At the HSE06+SOC level, electrons in Li6TeO6 (R-3) shows a highest power factor over relaxation time (300 K) of 3.1 ×10¹⁰ W/(m K² s), a highest power factor over relaxation time (600 K) of 8.7 ×10¹⁰ W/(m K² s) and a highest power factor over relaxation time (900 K) of 15 ×10¹⁰ W/(m K² s).
At the r²SCAN+rVV10 level, V3WSe8 (Cm) (at 600 K) shows a frequency below which heat is carried (50%) of 58 cm-1 and a frequency below which heat is carried (90%) of 106 cm-1.
At the DFT-r2SCAN level, monoclinic Sr2CaPtO6 (No. 14) shows a mean phonon frequency (Sr) of 118 cm-1, a mean phonon frequency (Ca) of 256 cm-1, a mean phonon frequency (Pt) of 202 cm-1 and a mean phonon frequency (O) of 387 cm-1.
At the r²SCAN and PBEsol+U level, orthorhombic LaMnN2 (No. 59) shows a static dielectric constant of 41.9.
At the HSE06+SOC level, orthorhombic Ba2YInTe5 (No. 36) shows a undoped conductivity over relaxation time (600 K) of 5.4e-05 ×10¹⁸ per Ω m s and a undoped conductivity over relaxation time (900 K) of 0.0042 ×10¹⁸ per Ω m s.
At the r²SCAN+rVV10 and r²SCAN level, Sn3Se2S2 (C2/m) shows a mean longitudinal polar phonon of 25 meV.
At the r²SCAN+U+rVV10 and HSE06 level, triclinic MnPO3F·2H2O (No. 2) shows a strongest infrared line of 3338 cm-1, a strongest infrared line's intensity of 1431 km/mol, a total infrared intensity of 8397 km/mol and a highest polar longitudinal frequency of 3672 cm-1.
At the r²SCAN+SOC level, holes in orthorhombic La3BiO4Se3 (No. 38) shows a Seebeck coefficient at 900 K (doping 1e+18 per cm³) of 751 μV/K, a Seebeck coefficient at 900 K (doping 1e+19 per cm³) of 554 μV/K, a Seebeck coefficient at 900 K (doping 1e+20 per cm³) of 357 μV/K and a Seebeck coefficient at 900 K (doping 1e+21 per cm³) of 169 μV/K.
According to DFT-HSE06, triclinic AgBiP2S6 (No. 2) has an electronic permittivity of 7.11, a refractive index of 2.67, a birefringence of 0.355, a reflectance below the gap of 0.207 and an electronic polarisability of 35.1 Å³ per formula unit.
According to DFT-r2SCAN, LaZnPO (R-3m) (at 600 K) has a median free path (heat carriers) of 39 nm, a median speed (heat carriers) of 2.8 km/s and a median lifetime (heat carriers) of 12 ps.
According to r²SCAN+U, orthorhombic KFeCl3 (No. 62) (temp. 300 K) has a frequency below which heat is carried in 100 nm grains (50%) of 50 cm-1 and a frequency below which heat is carried in 100 nm grains (90%) of 129 cm-1.
At the DFT-r2SCAN level, olivine-type Mg2SiSe4 shows a band edge's slope at 300 K (valence edge at a fixed lattice) of 0.31 meV/K, a band edge's zero point shift (valence edge at a fixed lattice) of 78 meV and a band edge's shift at 300 K (valence edge at a fixed lattice) of 139 meV.